DFT results

Compound & Symmetry & Case & Theory & Calculated lowest direct bandgap [eV] \\
\hline
ordered Ge$_{0.75}$Si$_{0.25}$O$_{2}$ & C2/m, No. 12 & -1.6% uniaxial strain along [100] & GGA-PBEsol & 2.359 \\